| crystal | symmetry | theory | result |
|---|---|---|---|
| Pb₄CaTeSe₄ | I4/m, No. 87 | DFT-HSE06 | density ρ 7.274 g/cc; mean nearest-neighbour (NN) spacing 3.017 Å; unit-cell edge length a 9.825 Å; lattice constant c 6.207 Å; avg. distance from Te to its 6 NNs 3.171 Å; avg. distance from Se to its 6 NNs 3.092 Å |
| Cu₈Ni₂RhRu | I4/mmm, No. 139 | DFT-PBEsol | density ρ 9.917 g/cc; mean nearest-neighbour (NN) spacing 2.495 Å; unit-cell edge length a 3.604 Å; lattice constant c 21.39 Å; avg. distance from Rh to its 12 NNs 2.600 Å; avg. distance from Ru to its 12 NNs 2.600 Å |
| Pb₃SnLa₄O₄ | I4mm, No. 107 | DFT-r2SCAN | density ρ 7.819 g/cc; mean nearest-neighbour (NN) spacing 2.654 Å; unit-cell edge length a 5.860 Å; lattice constant c 16.82 Å; avg. distance from Sn to its 4 NNs 3.195 Å; avg. distance from Pb to its 4 NNs 3.204 Å |
| Cu₂Ni₄Co | C2/m, No. 12 | DFT-PBEsol | density ρ 9.396 g/cc; mean nearest-neighbour (NN) spacing 2.439 Å; unit-cell edge length a 10.73 Å; cell length b 2.467 Å; lattice constant c 6.055 Å; angle β between the conventional lattice vectors a and c 111.9 ° |
| ordered SnSe₀.₂₅S₀.₇₅ | P1, No. 1 | r2SCAN+rVV10 | density ρ 5.318 g/cc; mean nearest-neighbour (NN) spacing 2.630 Å; unit-cell edge length a 7.505 Å; cell length b 7.507 Å; lattice constant c 8.071 Å; avg. distance from S to its 3 NNs 2.647 Å |
| ordered Ba₀.₅Sr₀.₅S₆ | C2, No. 5 | DFT-r2SCAN | density ρ 2.628 g/cc; mean nearest-neighbour (NN) spacing 2.184 Å; unit-cell edge length a 10.19 Å; cell length b 8.662 Å; lattice constant c 9.253 Å; angle β between the conventional lattice vectors a and c 109.4 ° |
| WInO4 | C2/m | DFT-HSE06 | density ρ 8.421 g/cc; mean nearest-neighbour (NN) spacing 1.973 Å; unit-cell edge length a 9.715 Å; cell length b 6.057 Å; lattice constant c 4.865 Å; angle β between the conventional lattice vectors a and c 92.36 ° |
| NiAgCuAl4 | Pm | DFT-PBEsol | density ρ 5.655 g/cc; mean nearest-neighbour (NN) spacing 2.567 Å; lattice constant c 14.53 Å; angle β between the conventional lattice vectors a and c 96.48 °; avg. distance from Ag to its 12 NNs 2.728 Å; avg. distance from Ni to its 12 NNs 2.708 Å |
| Ga₄AgCu₃Pt₈ | Immm, No. 71 | DFT-r2SCAN | density ρ 15.52 g/cc; mean nearest-neighbour (NN) spacing 2.642 Å; unit-cell edge length a 5.695 Å; cell length b 7.050 Å; lattice constant c 11.40 Å; avg. distance from Cu to its 12 NNs 2.721 Å |
| Bi₇In₈P | Imm2, No. 44 | DFT-r2SCAN | density ρ 6.449 g/cc; mean nearest-neighbour (NN) spacing 2.810 Å; unit-cell edge length a 9.421 Å; cell length b 11.58 Å; lattice constant c 11.39 Å; avg. distance from Bi to its 4 NNs 2.921 Å |
| Cr₂In₃ScO₁₂ | Amm2, No. 38 | DFT-r2SCAN | density ρ 5.192 g/cc; mean nearest-neighbour (NN) spacing 1.879 Å; unit-cell edge length a 5.567 Å; cell length b 5.546 Å; lattice constant c 14.20 Å; avg. distance from In to its 6 NNs 2.188 Å |
| Ge₂CSn₃Si₂ | Cm, No. 8 | DFT-r2SCAN | density ρ 5.222 g/cc; mean nearest-neighbour (NN) spacing 2.226 Å; unit-cell edge length a 7.988 Å; cell length b 8.071 Å; lattice constant c 6.852 Å; angle β between the conventional lattice vectors a and c 124.9 ° |
| Ni₅Rh₃Ag | Fmm2, No. 42 | DFT-r2SCAN | density ρ 10.41 g/cc; mean nearest-neighbour (NN) spacing 2.518 Å; unit-cell edge length a 3.640 Å; cell length b 11.18 Å; lattice constant c 11.13 Å; avg. distance from Ni to its 12 NNs 2.603 Å |
| TiZrHfS₄Se₂ | Cm, No. 8 | HSE06+D3 | density ρ 4.896 g/cc; mean nearest-neighbour (NN) spacing 2.499 Å; unit-cell edge length a 18.68 Å; cell length b 3.601 Å; lattice constant c 6.087 Å; angle β between the conventional lattice vectors a and c 90.28 ° |
| VTi₃O₈ | Immm, No. 71 | DFT-r2SCAN | density ρ 4.336 g/cc; mean nearest-neighbour (NN) spacing 1.936 Å; unit-cell edge length a 5.922 Å; cell length b 6.443 Å; lattice constant c 6.475 Å; avg. distance from V to its 6 NNs 1.940 Å |
| BaEuCu2Ga4 | Amm2 | DFT-PBEsol | density ρ 7.006 g/cc; mean nearest-neighbour (NN) spacing 2.656 Å; unit-cell edge length a 7.004 Å; cell length b 4.049 Å; lattice constant c 11.62 Å; avg. distance from Ba to its 19 NNs 3.572 Å |